When the (010) facet of monoclinic InCsTe<sub>3</sub> in P2<sub>1</sub>/c (13.3 Å thick film) is calculated with DFT (PBEsol), the EA is 3.09 eV.